{"compound": "Al8PNAs2Bi2Sb2", "space_group": "Pm", "method": "optPBE-vdW", "remark": "doubtful: it includes the strain energy of another functional's geometry", "enthalpy of mixing ΔH_mix from the Pm end members Al₄PAsBiSb and Al₄NAsBiSb [meV per atom]": 63.47}